chalcopyrite CdGeAs2, +1.5% (001) biaxial strain | SCAN | energy relative to the unstrained cell: 1.866 meV/atom | mean in-plane stress, positive in tension: 1.141 GPa
NiCuAl2 (P4/mmm), -0.5% biaxial strain in the (100) plane | MACE-MPA-0 (machine-learned potential) | energy relative to the unstrained cell: 0.225 meV/atom | mean in-plane stress, positive in tension: -0.563 GPa